## amorphous SiO2 with 4.1 OH per nm², reaction O-H* + Mo(MeCp)(CO)2(NO) → O-Mo(CO)2(NO)* + MeCpH (Mo(MeCp)(CO)2(NO) = dicarbonyl(methylcyclopentadienyl)(nitrosyl)molybdenum) at a full inhibitor layer of (dimethylamino)trimethylsilane (bound by SiMe3(NMe2) + H* → SiC3H9* + C2H7N; 2.8 per nm²), less one molecule per cell,, 1.45 nm² cell, gas at 10 Pa
transition-state theory on ωB97M-V//r2SCAN+rVV10 results
remark: not checked against measurements; from a constrained structure, not a true saddle; one patch of a glass that a learned potential made; the slab has a lower form; with estimated vibrations
Arrhenius E_a of the reaction from the adsorbed state at 250 °C: 1.26 eV
common logarithm of the forward reaction rate coefficient (per second, from the adsorbed state) at 250 °C: 0.7
log10 of the reaction probability per surface collision at 250 °C: -10.7

## (110)-oriented W with a (2×1) superstructure of O in threefold hollows (one O per two surface W atoms), reaction Ru(tmm)(CO)3 → C7H5O3Ru* + H* (by C-H scission, on the surface's metal atoms; Ru(tmm)(CO)3 = tricarbonyl(trimethylenemethane)ruthenium), at a gas pressure of 10 Pa, in a 1.13 nm² simulation cell
transition-state theory on r2SCAN+rVV10 results
remark: this method missed its lab check on sticking probabilities; a bond of the adsorbed molecule is much longer than in the gas; a lower, reacted state exists; a structure isn't fully relaxed; the saddle may be that of another motion
Arrhenius E_a of the reaction from the adsorbed state at 250 °C: 1.18 eV
log10(ν / s⁻¹) of the reaction out of the adsorbed state at 250 °C: 14.7
common logarithm of the forward reaction rate coefficient (per second, from the adsorbed state) at 250 °C: 3.3

## bare Cu(100), reaction Ru(tmm)(CO)3 → Ru(tmm)(CO)2* + CO* (Ru(tmm)(CO)3 = tricarbonyl(trimethylenemethane)ruthenium) at a full inhibitor layer of (dimethylamino)trimethylsilane (bound by SiMe3(NMe2) → SiC5H14N* + ½ H2; 2.0 per nm²), 1.01 nm² cell, gas at 10 Pa
transition-state theory on r2SCAN+rVV10 results
remark: not checked against measurements; with estimated vibrations
Arrhenius E_a of the reaction from the adsorbed state at 250 °C: 1.69 eV
log10(ν / s⁻¹) of the reaction out of the adsorbed state at 250 °C: 12.8
common logarithm of the forward reaction rate coefficient (per second, from the adsorbed state) at 250 °C: -3.5
log10(k_rev/s⁻¹) at 250 °C: 5.0
log10 of the gross forward rate per site in s⁻¹ at 250 °C, not corrected for the reverse reaction: -12.4

## amorphous MoO3 with 4.1 OH per nm² (a model of molybdenum's native oxide), reaction C4H12NSi* + H2 → C4H13NSi + H* at a full inhibitor layer of bis(dimethylamino)dimethylsilane (bound by SiMe2(NMe2)2 + H* → SiC4H12N* + C2H7N; 2.0 per nm²), 1.46 nm² cell, gas at 10 Pa
transition-state theory on r2SCAN+rVV10 results
remark: this method missed its lab check on layers' densities and losses; from a constrained structure, not a true saddle; one patch of a glass that a learned potential made; with estimated vibrations
Arrhenius E_a of the reaction from the adsorbed state at 250 °C: 1.77 eV
log10(ν / s⁻¹) of the reaction out of the adsorbed state at 250 °C: 12.1
common logarithm of the forward reaction rate coefficient (per second, from the adsorbed state) at 250 °C: -4.9
log10 of the reaction probability per surface collision at 250 °C: -17.6

## bare Mo(110), reaction Al(iBu)3 → C12H26Al* + H* (by C-H scission; Al(iBu)3 = triisobutylaluminium) at a full inhibitor layer of butanethiol (bound by BuSH → C4H9S* + ½ H2; 5.9 per nm²), 1.54 nm² cell, gas at 10 Pa
transition-state theory on optB88-vdW//r2SCAN+rVV10 results
remark: not checked against measurements; from a constrained structure, not a true saddle; the inhibitors move aside, over an unknown barrier; with estimated vibrations
Arrhenius E_a of the reaction from the adsorbed state at 250 °C: 3.58 eV
common logarithm of the forward reaction rate coefficient (per second, from the adsorbed state) at 250 °C: -22.6
log10 of the reaction probability per surface collision at 250 °C: -34.0

## θ-phase TaN(0001) capped by one monolayer of NH in the next N positions, reaction N-H* + Hf(NMe2)4 → N-Hf(NMe2)3* + HNMe2 (Hf(NMe2)4 = tetrakis(dimethylamido)hafnium), at a gas pressure of 10 Pa, in a 0.89 nm² simulation cell
transition-state theory on rev-vdW-DF2//r2SCAN+rVV10 results
remark: this method missed its lab check on sticking probabilities; a structure isn't fully relaxed; crowded by its periodic images; its electronic state is in doubt
Arrhenius E_a of the reaction from the adsorbed state at 250 °C: 0.83 eV
common logarithm of the forward reaction rate coefficient (per second, from the adsorbed state) at 250 °C: 0.5
log10(k_rev/s⁻¹) at 250 °C: 7.5

## pristine (100) surface of TiN, reaction [C8H17O3P]H* + MoCl5 → [C8H17O3P]MoCl4* + HCl at a full inhibitor layer of octylphosphonic acid (bound by OctPO3H2 → PC8H18O3* + ½ H2; 5.0 per nm²), less one molecule per cell,, at a gas pressure of 10 Pa, in a 1.78 nm² simulation cell
transition-state theory on r2SCAN+rVV10 results
remark: not checked against measurements; an unconfirmed saddle; each molecule is taken to wait as the bound ion; the adsorbed precursor is ionized, so this holds only at about one per cell; with estimated vibrations
Arrhenius E_a of the reaction from the adsorbed state at 400 °C: 0.99 eV
log10(ν / s⁻¹) of the reaction out of the adsorbed state at 400 °C: 10.8
common logarithm of the forward reaction rate coefficient (per second, from the adsorbed state) at 400 °C: 3.3

## bare Ru(0001) surface, reaction Ru(tmm)(CO)3 → Ru(tmm)(CO)2* + CO* (Ru(tmm)(CO)3 = tricarbonyl(trimethylenemethane)ruthenium) at a full inhibitor layer of 1-octanethiol (bound by OctSH → C8H17S* + ½ H2; 5.7 per nm²), less one molecule per cell,, at a gas pressure of 10 Pa, in a 1.57 nm² simulation cell
transition-state theory on rev-vdW-DF2//r2SCAN+rVV10 results
remark: not checked against measurements; from a constrained structure, not a true saddle; the inhibitors move aside, over an unknown barrier; the reference layer relaxed to a lower form; the top may be a constrained point on the way into the layer; with estimated vibrations
Arrhenius E_a of the reaction from the adsorbed state at 250 °C: 1.38 eV
common logarithm of the forward reaction rate coefficient (per second, from the adsorbed state) at 250 °C: -1.2
log10(k_rev/s⁻¹) at 250 °C: -8.2
log10 of the reaction probability per surface collision at 250 °C: -17.2